When a Ga atom (bonded to 4 O; 2.37 Å from the defect) at interstitial H (charge -1; as a hydroxyl; nearest metals Ga at 2.4 Å, Ga at 2.5 Å, Ga at 2.7 Å, In at 2.8 Å and Ga at 2.9 Å) in glassy InGaZnO4 is calculated with r2SCAN (remark: such values missed their lab check; a learned potential made the glass; it may ionize in a larger cell; metals trap two of the electrons, and in HSE06 such forms are almost never as stable as charge +1), the ⁷¹Ga quadrupolar coupling constant C_Q is 16.4 MHz and the asymmetry parameter of the nuclear quadrupole interaction is 0.79.